Computed values

## PbMgTa$_2$N$_4$ [I$\bar{4}$m2, #119]
PET-OMat-S (machine-learned potential) results
lowest optical phonon at the zone centre (negative if imaginary): -146.7 cm⁻¹